DFT results

α-quartz SiO2 [P3_221], O monovacancy complexed with a substitutional As impurity at the Si site, charge 0, spin 1/2, about C1 symmetry, nucleus: O with 1 Si at 1.60 Å and 1 As at 1.78 Å, 4.56 Å from the atom with the most spin
functional: DFT-HSE06
isotropic ¹⁷O hyperfine coupling a: -95.3 MHz
axial ¹⁷O hyperfine coupling b (A∥ = a + 2b): -11.9 MHz
quadrupole coupling eQVzz/h of ¹⁷O: -6.68 MHz
field-gradient asymmetry η: 0.33
net spin on the atom (in its Voronoi cell): 0.074 electrons
net s spin on the atom (in its PAW sphere): 0.011 electrons